- Ti5NbCo6 in No. 71, (010) face, 9.7 Å thin film: r2SCAN+rVV10 work function 4.3 eV
- PdNi5 in No. 189, (10-10) face, 7.5 Å thin film: LDA work function 4.5 eV
- TiRu3Al2 in No. 164, (10-10) face, 11.1 Å thin film: r2SCAN work function 4.4 eV
- Sc4RhAu2Ag in No. 166, (10-10) face, 5.4 Å thin film: HSE06 work function 3.4 eV